At the r2SCAN+rVV10 level, the etch step (*Si)3SiBr + HF(g) → (*Si)2SiBrF + *SiH (HF breaking the Si-Si back bond) on Si(111), with one H on each top Si atom (1.15 nm² cell) (remark: this method missed its lab check on barriers; other bonds change too) shows an activation barrier (from the adsorbed state) of 2.05 eV, a transition-state energy (relative to the separated reactants) of 1.82 eV and a reverse barrier of 1.98 eV.
According to RPBE//r2SCAN+rVV10, the etch step (*O)2SiF2 + HF(g) → (*O)SiF3 + *OH (HF breaking the Si-O back bond) on α-quartz SiO2(0001) with 9.7 F per nm² (1.44 nm² cell) (remark: r2SCAN+rVV10 missed its lab check on barriers) has an activation barrier (from the adsorbed state) of 1.26 eV, a transition-state energy (relative to the separated reactants) of 1.26 eV and a reverse barrier of 0.99 eV.